Computed values

Interstitial Ga in wurtzite GaN in P63mc (net spin 0 μB at charge +3 and 1 μB at charge +2) was studied in HSE06 hybrid DFT, where its total mass-weighted distortion ΔQ (+3/+2) equals 2.92 amu^½ Å and its maximum ionic displacement between the +3 and +2 charge states equals 0.17 Å. Within HSE06 on r2SCAN geometries, an O atom (bonded to 1 Ga and 3 Zn at 1.90 to 2.08 Å) in low-density amorphous InGaZnO4 (5.53 g/cm³) (pristine, quenched model 3) (remark: such values missed their lab check; a learned potential made the glass) is found to have a ¹⁷O quadrupole coupling constant (C_Q) of 1.74 MHz. oxygen vacancy (V_O) in amorphous gallium zinc oxide with Ga:Zn = 1:5 (simulation cell of 150 atoms, sample ID 6) was studied in HSE06 (relaxed in HSE06) + transition-state theory with r2SCAN prefactors (remark: a learned potential made the glass; not checked against measurements; corrected for the glass's own relaxation), where its log10 D (cm²/s) at 100 °C, EF at the CBM, with trapping in charge state 0 equals -18.6, its log10 D (cm²/s) at 200 °C, EF at the CBM, with trapping in charge state 0 equals -15.0, its log10 D (cm²/s) at 300 °C, EF at the CBM, with trapping in charge state 0 equals -12.6 and its log10 D (cm²/s) at 400 °C, EF at the CBM, with trapping in charge state 0 equals -11.0. Within CCSD(T) with measured sublimation enthalpies and rev-vdW-DF2's formation energy of the solid, the reaction 2 Ru(CO)5(g) + 3 SiH4(g) → Ru2Si3(s) + 10 CO(g) + 6 H2(g) is found to have a 298 K reaction enthalpy of -0.21 eV. A Hf atom (in Cl3Hf; bonded to 3 Cl, and to 2 O of the surface) of the adsorbed product of the step HfCl4 → HfCl3* + Cl* on bare monoclinic HfO2(-111) (coverage 0.76 per nm²) was studied in r2SCAN ΔSCF on r2SCAN+rVV10 geometries (remark: its lab check passed, but had no case like this; the product may have lower forms; less sure for a transition metal in a compound), where its Hf 4f7/2 core-level shift with respect to the substrate line equals 0.66 eV, its initial-state term of ΔEB(Hf 4f7/2) relative to the substrate line equals 0.55 eV and its final-state component of the Hf 4f7/2 CLS (referenced to the substrate line) equals 0.11 eV. Within ωB97M-V//r2SCAN+rVV10, an inhibitor layer of tris(dimethylamino)(methyl)silane (bound by SiMe(NMe2)3 + H* → SiC5H15N2* + C2H7N) on amorphous SiO2 with 4.1 OH per nm² (1.45 nm² cell) (remark: r2SCAN+rVV10 missed its lab check on layers' densities and losses; one patch of a glass that a learned potential made; the slab has a lower form) is found to have a ΔE_rxn per added molecule, 0 → 0.7 nm⁻² of -1.46 eV, a ΔE_rxn per added molecule, 0.7 → 1.4 nm⁻² of -1.29 eV and a ΔE_rxn per added molecule, 1.4 → 2.1 nm⁻² of -0.82 eV. Within PBEsol ΔSCF on r2SCAN geometries, the N-H pair (N_i–H_i) in 4H-carborundum (4H polytype, charge 0, on the C site with 4 Si at 1.88 to 1.90 Å, atom: C with 1 H at 1.09 Å, 1 N at 1.41 Å and 2 Si at 1.81 Å, 1.1 Å from the defect) (remark: such values missed their lab check; it made C-H's shift too negative) is found to have a carbon 1s core-electron binding energy minus its value at the same site in the defect-free lattice of 0.66 eV and a C 1s binding energy minus its site-averaged value in the defect-free lattice of 0.64 eV. the gas-phase reaction Hf(CH3)2Cp2 + Si(OH)(NH2)3 → Hf(OSi(NH2)3)(CH3)2Cp + CpH (second reactant: a molecular model of a silanol on nitride; surface modeled: silicon nitride) was studied in ωB97M-V//ωB97X-D3(BJ) (remark: not checked against measurements; part of the path wasn't followed, so the barrier may be higher), where its enthalpic barrier at 298 K from infinitely separated reactants along the singlet reaction path equals 62.2 kJ mol⁻¹.